Ge$_4$S$_3$Se (#166) / PBEsol / mass density: 4.926 g/cc / nearest-neighbor distance averaged over all atoms: 2.688 angstrom / unit-cell parameter a: 3.815 angstrom / lattice constant c: 37.36 angstrom / average distance from the Ge site to its 6 nearest neighbors: 2.698 angstrom
Tl2Cd2CuO6 (I4/mmm) / PBE / mass density: 8.498 g/cc / nearest-neighbor distance averaged over all atoms: 2.100 angstrom / unit-cell parameter a: 3.683 angstrom / lattice constant c: 22.85 angstrom / average distance from the Cd site to its 13 nearest neighbors: 2.793 angstrom
niobium carbide (NbC) (#187) / PBEsol / mass density: 7.683 g/cc / nearest-neighbor distance averaged over all atoms: 2.257 angstrom / unit-cell parameter a: 3.028 angstrom / lattice constant c: 2.855 angstrom / average distance from the Nb site to its 6 nearest neighbors: 2.257 angstrom [experiment: NbC (Fm-3m): density 7.7 g/cm³]
Se (C2/m) / PBEsol / mass density: 6.008 g/cc / nearest-neighbor distance averaged over all atoms: 2.660 angstrom / unit-cell parameter a: 6.719 angstrom / unit cell dimension b: 3.796 angstrom / lattice constant c: 5.135 angstrom / lattice parameter β (conventional cell): 91.16 degrees [experiment: Se (phase not stated): density 4.81 g/cm³ (printed as specific gravity)]
GaSc$_5$Y$_2$N$_8$ (#21) / r2SCAN / mass density: 4.998 g/cc / nearest-neighbor distance averaged over all atoms: 2.258 angstrom / unit-cell parameter a: 6.515 angstrom / unit cell dimension b: 9.144 angstrom / lattice constant c: 6.518 angstrom / average distance from the Ga site to its 6 nearest neighbors: 2.301 angstrom
W$_2$Si$_3$ (#69) / PBE / mass density: 10.17 g/cc / nearest-neighbor distance averaged over all atoms: 2.572 angstrom / unit-cell parameter a: 3.298 angstrom / unit cell dimension b: 4.471 angstrom / lattice constant c: 20.02 angstrom / average distance from the Si site to its 14 nearest neighbors: 2.870 angstrom
NbSnTe4 (P2/m) / PBE+D3(BJ) / mass density: 6.912 g/cc / nearest-neighbor distance averaged over all atoms: 2.821 angstrom / unit-cell parameter a: 6.240 angstrom / unit cell dimension b: 3.752 angstrom / lattice constant c: 7.424 angstrom / lattice parameter β (conventional cell): 93.69 degrees
Al2GaAs3 (P3m1) / PBEsol / mass density: 4.220 g/cc / nearest-neighbor distance averaged over all atoms: 2.456 angstrom / unit-cell parameter a: 4.013 angstrom / lattice constant c: 9.829 angstrom / average distance from the Al site to its 4 nearest neighbors: 2.458 angstrom